DFT results

Calculations on ZnSiN₂ [P3m1] (biaxially strained by +1% in the (0001) plane) with PBEsol on HSE06 bands + spin-orbit coupling yield an electron mobility at 300 K (mean over directions) of 449.5 cm²/(V s), an electron mobility at 300 K (in the strained plane, on average) of 483.0 cm²/(V s), an electron mobility at 300 K (normal to the strained plane) of 382.3 cm²/(V s), a hole mobility at 300 K (mean over directions) of 28.33 cm²/(V s), a hole mobility at 300 K (in the strained plane, on average) of 36.54 cm²/(V s) and a hole mobility at 300 K (normal to the strained plane) of 11.90 cm²/(V s).